Q: What does r2SCAN+U give for AgCrF4 (space group P2_1/c, monoclinic)?
A: The electrons per atom (filled shells, Ag 4d) is 9.9, the band centre from the valence band top (filled shells, Ag 4d) is -1.29 eV, the electrons per atom (filled shells, Cr 3d) is 3.8, the band centre from the valence band top (filled shells, Cr 3d) is -3.24 eV, the electrons per atom (filled shells, F 2p) is 5.6 and the band centre from the valence band top (filled shells, F 2p) is -4.89 eV.

Q: What does r2SCAN+U give for MnNpCl5 (space group C2/c)?
A: The electrons per atom (filled shells, Mn 3d) is 5.2, the band centre from the valence band top (filled shells, Mn 3d) is -3.85 eV, the electrons per atom (filled shells, Np 6d) is 1.6, the electrons per atom (filled shells, Np 5f) is 4.2, the band centre from the valence band top (filled shells, Np 5f) is -0.39 eV and the electrons per atom (filled shells, Cl 3p) is 5.5.

Q: What does r²SCAN give for Ba3Sc2WO9 (space group P-3m1, trigonal)?
A: The electrons per atom (filled shells, O 2p) is 5.1 and the band centre from the valence band top (filled shells, O 2p) is -1.97 eV.

Q: What does r2SCAN+rVV10 give for CsRb2YBr6 (space group P21/c)?
A: The electrons per atom (filled shells, Cs 5p) is 6.0, the band centre from the valence band top (filled shells, Cs 5p) is -6.50 eV, the electrons per atom (filled shells, Rb 4p) is 6.0, the band centre from the valence band top (filled shells, Rb 4p) is -9.00 eV, the electrons per atom (filled shells, Y 4d) is 1.7 and the electrons per atom (filled shells, Br 4p) is 5.6.